Calculated properties

1. W2Se3Te, S substituting for Se (site 1 of 3) in a sheet, 8.33% S: HSE03 (remark: doubtful) valence band maximum below the vacuum level 5.40 eV